Simulation summary

Compound  Space group  System  Functional  Remark  Result
orthorhombic ZnSiN2  Pna21  Zn migration by the vacancy mechanism, charge: 2, path: the easiest  HSE06 on a learned potential's paths  -  activation energy for migration 0.89 eV
(11-20) InO3Y surface  P6_3cm  outermost layer O, subsurface 2 O, 3 In, 2 O, O and Y6O6, from the bulk band edges  HSE06  -  conduction band minimum below the vacuum level 3.07 eV
GaO6Sc3  R-3  native Ga interstitial (Ga(i))  r2SCAN with HSE06 band edges  further charges may be stable  trap level E_t − E_v (3+/+) 3.77 eV; trap depth E_c − E_t (3+/+) 2.49 eV
BaBi2O4  C2/m  Pb replacing Bi (Pb(Bi)), site 4i at 0.1 0 0.81  r2SCAN+rVV10 with HSE06 band edges  -  trap level E_t − E_v (0/-) 1.04 eV; trap depth E_c − E_t (0/-) 2.68 eV